- neltnerite (CaMn6SiO12), temperature: 300: Boltzmann equation in r²SCAN+U (remark: without scattering by spins) average lattice thermal conductivity at 300 K from the Boltzmann transport equation with r2SCAN+U 3.20 W m⁻¹ K⁻¹, lowest directional κL at 300 K (r²SCAN+U) 3.11 W m⁻¹ K⁻¹, κL,max/κL,min at 300 K from the r²SCAN+U phonon BTE 1.09